Computed values

Within HSE06 hybrid DFT, cubic SrFeCmHfO6 (F-43m) is found to have a calculated minimum vertical gap between the valence and conduction bands of 3.74 eV and a calculated band gap including spin-orbit coupling of 3.46 eV.